crystal	symmetry	system	functional	remark	energy relative to the Imm2 order with 67% unlike pairs [meV/atom]
Fe5Ni4Si3 (iron nickel silicide)	C2/m	-	r2SCAN	doubtful: it includes the strain energy of another functional's geometry	76.17
BiInSb2Te6	C2	58% unlike-species pairs, C2 ordering	HSE06	doubtful: it includes the strain energy of another functional's geometry	1.686